Calculated properties

tetragonal BaWO<sub>4</sub> | DFT (r2SCAN) | calculated lowest direct band-gap energy E<sub>dir</sub> 5.166 eV